When amorphous Ni3P is calculated with r2SCAN (remark: a learned potential made the glass), the mass density ρ_m is 7.94 g/cm³.

When amorphous As19Ge6Se75 is calculated with a learned potential, the dens. is 4.131 g/cm³, the number density n is 31.967 atoms/nm³ and the mean coordination number ⟨r⟩ is 2.313.

We ran r2SCAN+rVV10 on amorphous gallium zinc tin oxide (Ga0.52Zn0.34Sn0.14O1.4) (remark: a learned potential made the glass) and found that its dens. is 5.724 g/cm³, its Young modulus is 112.387 GPa, its ⟨CN_cation⟩ is 4.740, its average bond length d_avg is 1.957 Å and its per-atom formation energy is -1.839 eV per atom.

When amorphous indium aluminum tungsten zinc oxide (In0.54Al0.25W0.12Zn0.09O1.635) is calculated with r2SCAN+rVV10 (remark: a learned potential made the glass), the mass density ρ_m is 6.05 g/cm³.

We ran r2SCAN+rVV10 on amorphous aluminum silicon titanium oxide (Al0.7Si0.22Ti0.08O1.65) (remark: a learned potential made the glass) and found that its mass density ρ_m is 3.06 g/cm³.

When glassy Al2O3-Ta2O5-SiO2 (23.4 mol% Ta2O5 and 13.1 mol% SiO2, balance Al2O3) is calculated with a learned potential, the dens. is 4.389 g/cm³, the number density n is 78.198 atoms/nm³ and the ⟨CN_cation⟩ is 4.699.

We ran r2SCAN on amorphous W-N (33 at.% N, balance W) (remark: a learned potential made the glass) and found that its mass density ρ_m is 15.9 g/cm³.

When amorphous Hf67Al33 oxynitride with 14% N is calculated with r2SCAN+rVV10 (remark: a learned potential made the glass), the mass density ρ_m is 7.95 g/cm³.

When amorphous Hf22.8Y8.3Al6.8O49.7N12.4 is calculated with r2SCAN+rVV10 (remark: a learned potential made the glass), the dens. is 7.684 g/cm³, the Young modulus is 144.269 GPa, the ⟨CN_cation⟩ is 5.794, the average bond length d_avg is 2.127 Å and the per-atom formation energy is -3.233 eV per atom.

We ran r2SCAN on amorphous Ti57Zr33Si10 (remark: a learned potential made the glass) and found that its dens. is 5.305 g/cm³, its mean coordination is 12.093, its average bond length d_avg is 2.980 Å and its per-atom formation energy is -0.073 eV per atom.

When amorphous Co-Ta-Al (18 at.% Ta and 16 at.% Al, balance Co) is calculated with r2SCAN (remark: a learned potential made the glass), the dens. is 10.035 g/cm³, the mean coordination is 12.505, the average bond length d_avg is 2.614 Å and the per-atom formation energy is -0.042 eV per atom.

When amorphous Al32.2Zr8.1O50.1N9.6 is calculated with r2SCAN+rVV10 (remark: a learned potential made the glass), the dens. is 3.689 g/cm³, the Young modulus is 153.961 GPa, the ⟨CN_cation⟩ is 4.774, the average bond length d_avg is 1.902 Å and the per-atom formation energy is -2.965 eV per atom.

When amorphous Hf57Al37Zr6 oxide is calculated with r2SCAN+rVV10 (remark: a learned potential made the glass), the dens. is 7.330 g/cm³, the Young modulus is 149.628 GPa, the ⟨CN_cation⟩ is 5.772, the average bond length d_avg is 2.019 Å and the per-atom formation energy is -3.542 eV per atom.

We ran r2SCAN+rVV10 on amorphous Te-Ge-Sb (21 at.% Ge and 5 at.% Sb, balance Te) (remark: a learned potential made the glass) and found that its dens. is 5.504 g/cm³, its Young modulus is 19.667 GPa, its mean coordination is 2.603, its average bond length d_avg is 2.736 Å and its per-atom formation energy is 0.057 eV per atom.

We ran r2SCAN+rVV10 on amorphous Se-As-Te (22 at.% As and 17 at.% Te, balance Se) (remark: a learned potential made the glass) and found that its mass density ρ_m is 4.68 g/cm³.

When amorphous Hf-Sc-Si-O (cation ratio Hf:Sc:Si = 76:14:10) is calculated with r2SCAN+rVV10 (remark: a learned potential made the glass), the dens. is 8.133 g/cm³, the Young modulus is 141.599 GPa, the ⟨CN_cation⟩ is 6.132, the average bond length d_avg is 2.075 Å and the per-atom formation energy is -3.653 eV per atom.

We ran r2SCAN+rVV10 on amorphous silicon aluminum phosphorus yttrium oxide (Si0.66Al0.12P0.12Y0.1O1.95) (remark: a learned potential made the glass) and found that its dens. is 2.611 g/cm³, its Young modulus is 75.787 GPa, its ⟨CN_cation⟩ is 4.242, its average bond length d_avg is 1.730 Å and its per-atom formation energy is -2.992 eV per atom.

We ran r2SCAN+rVV10 on amorphous Te-As-Ge (36 at.% As and 24 at.% Ge, balance Te) (remark: a learned potential made the glass) and found that its dens. is 5.181 g/cm³, its Young modulus is 25.332 GPa, its mean coordination is 2.853, its average bond length d_avg is 2.577 Å and its per-atom formation energy is 0.077 eV per atom.

We ran r2SCAN on amorphous Co-Fe-B (19 at.% Fe and 17 at.% B, balance Co) (remark: a learned potential made the glass; some cells are partly ordered) and found that its mass density ρ_m is 8.20 g/cm³.

When amorphous Sb42P10Te30Se18 is calculated with r2SCAN+rVV10 (remark: a learned potential made the glass), the dens. is 5.526 g/cm³, the Young modulus is 21.567 GPa, the mean coordination is 2.668, the average bond length d_avg is 2.752 Å and the per-atom formation energy is -0.017 eV per atom.

When amorphous Hf36Al33Si31 oxide is calculated with r2SCAN+rVV10 (remark: a learned potential made the glass), the mass density ρ_m is 5.18 g/cm³.

When amorphous Ni71Nb29 is calculated with r2SCAN (remark: a learned potential made the glass; some cells are partly ordered), the mass density ρ_m is 9.02 g/cm³.

We ran r2SCAN+rVV10 on amorphous Hf-Zr-Al-O (cation ratio Hf:Zr:Al = 80:11:9) (remark: a learned potential made the glass) and found that its dens. is 8.696 g/cm³, its Young modulus is 155.504 GPa, its ⟨CN_cation⟩ is 6.361, its average bond length d_avg is 2.092 Å and its per-atom formation energy is -3.686 eV per atom.

We ran r2SCAN+rVV10 on amorphous silicon yttrium strontium oxide (Si0.68Y0.24Sr0.08O1.8) (remark: a learned potential made the glass) and found that its dens. is 3.246 g/cm³, its Young modulus is 73.087 GPa, its ⟨CN_cation⟩ is 4.739, its average bond length d_avg is 1.946 Å and its per-atom formation energy is -3.217 eV per atom.

We ran r2SCAN+rVV10 on amorphous Se-Sb-Te-Ge (25 at.% Sb, 25 at.% Te and 13 at.% Ge, balance Se) (remark: a learned potential made the glass) and found that its mass density ρ_m is 5.16 g/cm³.

When amorphous IZO (In:Zn = 62:38) is calculated with r2SCAN+rVV10 (remark: a learned potential made the glass), the dens. is 6.444 g/cm³, the Young modulus is 104.497 GPa, the ⟨CN_cation⟩ is 5.048, the average bond length d_avg is 2.106 Å and the per-atom formation energy is -1.695 eV per atom.

When amorphous Ge-Te-Se (34 at.% Te and 32 at.% Se, balance Ge) is calculated with r2SCAN+rVV10 (remark: a learned potential made the glass), the dens. is 4.910 g/cm³, the Young modulus is 21.754 GPa, the mean coordination is 2.670, the average bond length d_avg is 2.523 Å and the per-atom formation energy is -0.067 eV per atom.

When glassy In2O3-ZnO-Ga2O3-Al2O3 (21.9 mol% In2O3, 20.3 mol% Ga2O3 and 14.1 mol% Al2O3, balance ZnO) is calculated with r2SCAN+rVV10 (remark: a learned potential made the glass), the dens. is 5.471 g/cm³, the Young modulus is 110.831 GPa, the ⟨CN_cation⟩ is 4.771, the average bond length d_avg is 1.990 Å and the per-atom formation energy is -2.047 eV per atom.

When amorphous W-Ni-Ti-Al (25 at.% Ni, 9 at.% Ti and 7 at.% Al, balance W) is calculated with r2SCAN (remark: a learned potential made the glass), the dens. is 14.546 g/cm³, the mean coordination is 12.543, the average bond length d_avg is 2.771 Å and the per-atom formation energy is 0.174 eV per atom.

We ran r2SCAN+rVV10 on amorphous tin tungsten indium oxide (Sn0.75W0.13In0.12O2.07) (remark: a learned potential made the glass) and found that its mass density ρ_m is 6.64 g/cm³.

When amorphous Ge-Sb-Te (32 at.% Sb and 32 at.% Te, balance Ge) is calculated with r2SCAN+rVV10 (remark: a learned potential made the glass), the dens. is 5.685 g/cm³, the Young modulus is 33.382 GPa, the mean coordination is 3.113, the average bond length d_avg is 2.715 Å and the per-atom formation energy is 0.094 eV per atom.

When amorphous Zr17.8Y11.3Hf7.3O56.6N7 is calculated with r2SCAN+rVV10 (remark: a learned potential made the glass), the dens. is 6.100 g/cm³, the Young modulus is 123.461 GPa, the ⟨CN_cation⟩ is 6.259, the average bond length d_avg is 2.188 Å and the per-atom formation energy is -3.485 eV per atom.